binary-encounter-Bethe (BEB) theory on G0W0 levels//ωB97X-D3(BJ) predicts that gaseous InMe(NiPr2) (name: (diisopropylamido)(methyl)indium) (remark: not checked against measurements) has a position of the maximum in the electron ionisation cross-section of 72 eV.
binary-encounter-Bethe (BEB) theory on G0W0 levels//ωB97X-D3(BJ) gives gaseous GaMe2I (name: iododimethylgallium) (remark: not checked against measurements) a position of the maximum in the electron ionisation cross-section of 64 eV.
binary-encounter-Bethe (BEB) theory on G0W0 levels//ωB97X-D3(BJ) predicts that gaseous SiF(OH)2 (name: fluorodihydroxosilicon) (remark: not checked against measurements) has a position of the maximum in the electron ionisation cross-section of 92 eV.
binary-encounter-Bethe (BEB) theory on G0W0 levels//ωB97X-D3(BJ) predicts that gaseous AsH2(NH2) (name: aminoarsine) (remark: not checked against measurements) has a position of the maximum in the electron ionisation cross-section of 65 eV.